According to AM05, YZrN$_2$ (space group No. 123) has a density of states within about 0.2 eV of the Fermi level of 0.226 states/eV per atom, a mean Fermi velocity of 8.902 10⁵ m/s, a shear modulus (Hill average) of 156.4 GPa, a Young's modulus (Hill average) of 377.5 GPa, an elastic constant C11 of 407.9 GPa and an elastic constant C12 of 141.7 GPa.

At the vdW-DF2 level, In$_5$AlP$_5$Sb (space group No. 156) (+2% uniaxial deformation along [1$\bar{1}$00]) shows a volume of 29.3 Å³/atom.